Calculated properties

an optimally tuned hybrid (PBE-based) gives ScWN3 (R3c) a tuned short-range exact-exchange mixing parameter of 12.9 % and a Wannier spread Ω of the orbital used for tuning of 1.98 Å². r2SCAN+rVV10 predicts that AmTe (Fm-3m) has a largest local moment of 6.62 μB, a magnetization of 1.23 T, a magnitude of the spin polarization at the Fermi level of 82 % and a magnetic energy difference ΔE = E_other − EFM (lowest-energy other order) of 45 meV per magnetic atom. r²SCAN gives SmCo2In (Pmma) a cell volume per atom of 18.7 Å^3/atom. r2SCAN+rVV10 predicts that PaO(CO3)(OH) (P2_1) has a shear modulus of 42 GPa and a modulus of elasticity of 106 GPa.